## the gas-phase ligand exchange MoO2I2 + Al(N(CH3)2)3 → MoO2(N(CH3)2)I + Al(N(CH3)2)2I
ωB97X-D3(BJ) results
transition-state entropy at 298 K and 1 bar (relative to the separated reactants, singlet path, step 1 of 2): -214.5 J/(mol K)
zero-point contribution to the transition-state enthalpy (relative to the separated reactants, singlet path, step 1 of 2): 9.5 kJ/mol

## surface reaction SiH<sub>3</sub>CH<sub>3</sub>* → CH<sub>3</sub>* + SiH<sub>3</sub>* over Si-terminated tetragonal MoSi<sub>2</sub>(112) pre-covered by 19.4 Mo atoms per square nanometre, 1.24 nm² surface supercell
r2SCAN+rVV10//rev-vdW-DF2 results
remark: the same calculation in rev-vdW-DF2 missed its lab check on clean surfaces' barriers; an adsorbed state may be short-lived; it may split as it lands
activation barrier from the adsorbed reactant: 0.35 eV

## hydroxylated α-cristobalite SiO<sub>2</sub>(101) with 4.9 single silanols per nm², reaction O-SbBr2* + H2O → O-SbBr(OH)* + HBr (co-reactant's ligand exchange; following O-H* + SbBr3 → O-SbBr2* + HBr; the grafted Sb is bonded to one O of the surface), surface cell area 1.63 nm²
r2SCAN+rVV10 results
Sb-O distance at the transition state (a bond that the reaction forms): 1.96 Å
H-O distance at the transition state (a bond that the reaction forms): 1.00 Å
H-Br distance at the transition state (a bond that the reaction forms): 1.51 Å
O-H distance at the transition state (a bond that the reaction breaks, shorter of two): 1.51 Å
O-H distance at the transition state (a bond that the reaction breaks, longer of two): 1.67 Å
Sb-Br distance at the transition state (a bond that the reaction breaks): 3.20 Å

## C6H6 adsorbed on Ir(100)
detailed balance with unit sticking on optB88-vdW//rev-vdW-DF2 results
remark: the same calculation in rev-vdW-DF2 missed its lab check on binding energies
log10 of the desorption rate constant in s⁻¹ (200 °C): -13.3
log10 of the desorption rate constant in s⁻¹ (300 °C): -8.0
log10 of the desorption rate constant in s⁻¹ (400 °C): -4.3

## amorphous In-Zn oxide (In:Zn = 1:3), Zn atom (neighbours O at 1.99, 2.00 and 2.02 Å; H at 1.55 Å; nearest metal Zn at 2.93 Å; 1.55 Å from the defect) at interstitial H (charge -1; as H on metal; nearest metals Zn at 1.5 Å, Zn at 1.8 Å, Zn at 2.1 Å, Zn at 2.7 Å and Zn at 3.1 Å)
HSE06 on r2SCAN geometries results
remark: such values missed their lab check; a learned potential made the glass; usually not the lowest form at this charge
quadrupole coupling C_Q of ⁶⁷Zn: -16.5 MHz
field-gradient asymmetry η: 0.61

## clean Si(001)-(2×1) surface, band of the symmetric Ge-H stretch of GeH2 bonded to Ge (one mode per cell) at the reacting site after the step Ge2H6(g) → Ge2H5* + H* (at neighbouring atoms of two dimers in one row (bare Si and bare Ge)), 2.4 nm² supercell
r2SCAN+rVV10 results
remark: the product may have lower forms
harmonic wavenumber: 2141 cm-1
anharmonic wavenumber (Morse estimate): 2064 cm-1
harmonic wavenumber with D in place of H: 1520 cm-1

## product complex of the gas-phase protolysis Sc(Me-amd)Cp2 + HCl → Sc(Me-amd)CpCl + CpH, singlet; Me-amd: N,N'-dimethylacetamidinate
r2SCAN-D4//ωB97X-D3(BJ) results
remark: not checked against measurements
enthalpy at 298 K relative to the separated reactants: -56.5 kJ/mol

## α-Ga2O3 (R-3c) with Al on 6.25% of the Ga sites (2.6×10²¹ cm⁻³), periodic array of neutral dopants, at the undoped r2SCAN lattice, no spin-orbit coupling
r²SCAN results
remark: not checked against measurements
shift of the valence band edge on doping (aligned at the host's cores): 0.016 eV
spectral weight kept by the valence band edge: 98 %
share of the valence band edge on Al: 0.1 %
shift of the conduction band edge on doping (aligned at the host's cores): 0.083 eV
spectral weight kept by the conduction band edge: 99 %
share of the conduction band edge on Al: 1.4 %